Calculated properties

Within ωB97X-D3(BJ), the product-side complex in the gas-phase protolytic ligand exchange MoH₃Cl₂ + H₂ → MoH₄Cl + HCl (doublet) is found to have an entropy minus the summed entropies of the isolated reactants, all at 1 bar and 298 K of -103.2 J/(mol K), a sum of Hirshfeld charges on the atoms of the first reactant of -0.03 e and a fragment spin population of reactant 1 of 1.00.
An O atom (bonded to 2 In and 1 Zn; 3.26 Å from the defect) at an O vacancy (charge 0; the missing O was bonded to 3 In and 1 Zn; nearest metals In at 2.1 Å, In at 2.1 Å, Zn at 2.6 Å, In at 2.9 Å and Zn at 3.7 Å) in amorphous mixed oxide of indium, gallium and zinc in the atomic proportions 10:1:1 was studied in HSE06 on r2SCAN geometries (remark: such values missed their lab check; a learned potential made the glass), where its ¹⁷O quadrupolar coupling constant C_Q equals -5.60 MHz.
Ir on Si's site at the Frank partial of interstitial type in Si (space group Fd-3m) (Burgers vector 1/3⟨111⟩, line along ⟨110⟩, fault plane (111), core structure: 5/7 ring, with every atom fourfold, one defect per 15.4 Å of line) was studied in r2SCAN (remark: this method missed its lab check), where its binding energy to the dislocation (positive = attractive) for a mid-gap Fermi level, charge state -1 at the core and +1 in the bulk equals 1.09 eV, its binding energy to the dislocation in charge state +1 (positive = attractive) equals 0.84 eV, its binding energy to the dislocation in charge state 0 (positive = attractive) equals 1.10 eV and its binding energy to the dislocation in charge state -1 (positive = attractive) equals 1.52 eV.
thermal ALD of NiSi on Ni/Si-terminated NiSi(010) (axes b < a < c) from Ni(PF3)4, then SiH4, then H2 (doses: 10 Pa for 2 s then 100 Pa for 10 s then 100 Pa for 10 s, with 5 s purges) was studied in a mean-field microkinetic model on optB88-vdW//rev-vdW-DF2 (worse than guessing on published processes) (remark: this model missed its lab check; no growth of NiSi; that may be false, as this functional puts deposition too far uphill), where its net GPC (Ni, 400 °C) equals 0.00 atoms/nm² and its net GPC (Si, 400 °C) equals 0.00 atoms/nm².
Within harmonic transition-state theory on r2SCAN+rVV10//rev-vdW-DF2, the reaction Rh(acac)(cod)* → Rh(cyclo[CH2CH2CHCHCH2CHCHCH])(acac)* + H* on Rh(100) (acac: acetylacetonate, cod: 1,5-cyclooctadiene) (remark: the same calculation in rev-vdW-DF2 missed its lab check on barriers) is found to have a log10 k_fwd (s⁻¹) at 200 °C of 9.1, a log10 k_fwd (s⁻¹) at 300 °C of 9.7, a log10 k_fwd (s⁻¹) at 400 °C of 10.2, a log10(k_rev/s⁻¹) at 300 °C, per site at unit coverages of 5.0 and a log10 of the reaction probability per gas-surface collision at 300 °C of 0.0.
Within r2SCAN+rVV10, the band of the Hf-O stretch of OH bonded to Hf (mixed with the torsion of OH bonded to Hf; one mode per cell) at the reacting site before the step OH* + MeSO3H → O3SMe* + H2O on hydroxylated monoclinic HfO2(-111), with 2.3 terminal OH and 2.3 bridging OH per nm² (1.3 nm² cell) is found to have a mean bond length ⟨r⟩ of the stretching bonds of 2.037 Å, a Cartesian harmonic force constant k coupling the two atoms along their bond of 12.6 eV/Å² and a participation of the named motion in the band of 75 %.
The Sn_C–V_C pair in cubic C (space group Fd3̄m) (net spin 1 μB at charge +1 and 2 μB at charge 0) was studied in r2SCAN (remark: such energies were too low in their lab check), where its E_em^vert (e⁻ capture, initial q = +1) equals 3.89 eV and its vertical hole photoionization energy of the defect in charge state +1 equals 0.47 eV.
Within TASK, a Ga vacancy near the interface of amorphous HfO2 on amorphous InGaZnO4 (1.0 Å into the amorphous InGaZnO4 from interface 1) (remark: one site in one model; a metastable level in HSE06; the glass itself may hold the carrier; the defect moves or rebonds away from this site; includes a wider rearrangement of the stack; the same calculation in HSE06 missed its lab check) is found to have a trap energy E_T − E_V for the -1/-2 transition, with respect to the a-InGaZnO₄ valence band of 1.73 eV.
a shorted capacitor of polar (Pca21) Hf0.5Zr0.5O2 (001) between O-ended RuO2(100) electrodes (8 cation planes thick, ordered alloy, rutile RuO2 strained to fit the film, abrupt single-domain model, polarization counted from cubic fluorite, with 1/2 N added for each outermost cation at its top interface, polarized away from the top interface, at the interface that the polarization points away from) was studied in r2SCAN+rVV10 (remark: not checked against measurements; the film reconstructed here), where its interface distance d from the film's terminal cations to the electrode's first atomic layer equals 1.85 Å, its buckling of the interfacial electrode plane equals 0.62 Å, its QTAIM charge per unit area on the closer half of the electrode equals -0.95 e/nm², its average Bader charge of the film's outermost N atoms equals -0.14 e, its average Bader charge of the film's outermost O atoms equals -0.97 e and its z(outermost N) − z(outermost cations) in the film (z pointing outward) equals 1.77 Å.
Within RPBE, the W_Ru substitution at the CSL Σ7 (321)[1̄11] symmetric tilt boundary in RuAl (CsCl structure) (one solute atom per 1.00 nm²) (remark: not checked against measurements) is found to have a free-surface minus interface segregation energy per solute atom (Rice-Wang, negative = embrittling), with the most stable site on either fracture surface of -0.26 eV.
Within LAK on r2SCAN geometries, a Zn atom (bonded to 3 O; to 4 O without the defect; 2.40 Å from the defect) at an O vacancy with one H 3.6 Å away (charge -1; as H on metal; the missing O was bonded to 1 Ga and 3 Zn; the metals nearest to the vacant site are Zn at 1.2 Å, Ga at 1.6 Å, Zn at 2.4 Å, Ga at 3.0 Å and Ga at 3.5 Å) in amorphous mixed oxide of indium, gallium and zinc in the atomic proportions 1:3:2 (remark: such values missed their lab check; a learned potential made the glass; metals trap two of the electrons, and in HSE06 such forms are almost never as stable as charge +1) is found to have a ⁶⁷Zn quadrupolar coupling constant C_Q of 36.3 MHz.
An O atom (bonded to 2 In and 2 Zn; to 1 In and 3 Zn without the defect; 2.86 Å from the defect) at an O vacancy (charge 0; the missing O was bonded to 1 In and 3 Zn; nearest metals Zn at 1.3 Å, Zn at 1.5 Å, Zn at 2.1 Å, In at 2.6 Å and In at 3.4 Å) in non-crystalline In-Zn oxide of metal composition In:Zn = 1:5 was studied in r2SCAN (remark: such values missed their lab check; a learned potential made the glass; includes a lasting rearrangement of the glass), where its ¹⁷O quadrupolar coupling constant C_Q equals 4.89 MHz and its EFG tensor asymmetry equals 0.65.